{"formula": "Ga₂TeS", "sg": "Cm", "case": "Si incorporated on the Ga sublattice (site 1 of 6), 1 of 18 replaced", "xc": "rVV10", "remark": "doubtful", "substitution energy E_sub [eV]": 1.10}
{"formula": "LaAgIn₅", "sg": "P4/mmm", "case": "Sr incorporated on the La sublattice, 1 of 4 replaced", "xc": "MACE-MPA-0 (machine-learned potential)", "substitution energy E_sub [eV]": 0.67}
{"formula": "HfTiSe3Te", "sg": "P3m1", "case": "I substituting for Te, 1 in 4", "xc": "r²SCAN+D3(BJ)", "substitution energy E_sub [eV]": -0.34}
{"formula": "MnAl6", "sg": "Cmcm", "case": "Cr substituting for Mn, 1 in 4", "xc": "HSE06", "remark": "doubtful: it includes the strain energy of another functional's geometry", "substitution energy E_sub [eV]": -0.13}